Computed values

| Formula | System | Method | Ionization potential [eV] |
|---|---|---|---|
| HfSeTe | 2D sheet, strained +2% along both in-plane axes | PBE | 4.9 |